At the DFT (PBE) level, a Ti_Nb center in Li2TaNbO6 (R3) (1 of 4 replaced) shows a net spin moment of the cell of 0.999 μB and a largest spin moment on one atom of 0.072 μB.

According to r2SCAN meta-GGA, a Bi_Hf center (site 2 of 2) in SnHf2SiO8 (Pmmm) (1 of 6 replaced) (remark: doubtful) has a net spin moment of the cell of 0.333 μB and a largest spin moment on one atom of 0.055 μB.

According to r2SCAN meta-GGA, a H_F center in CaCrF4 (I4/mcm) (1 of 16 replaced) has a net spin moment of the cell of 16 μB and a largest spin moment on one atom of 3.777 μB.

According to WC, a Si_As center (site 2 of 2) in KNaMg2As2 (Pmm2) (-1.5% biaxial strain in the (100) plane, 1/8 doping) (remark: doubtful) has a net spin moment of the cell of 0.333 μB and a largest spin moment on one atom of 0.132 μB.